Task: estimate the DFT-r2SCAN result for Na3AcO3 (space group Pm-3m).
Answer: mean Bader charge on sodium atoms 0.84 e, mean Bader charge on actinium atoms 2.16 e and mean Bader charge on oxygen atoms -1.56 e

Task: estimate the DFT-r2SCAN result for NiSe2Te (space group R-3m, No. 166).
Answer: mean Bader charge on nickel atoms 0.56 e, mean Bader charge on tellurium atoms 0.23 e and mean Bader charge on selenium atoms -0.39 e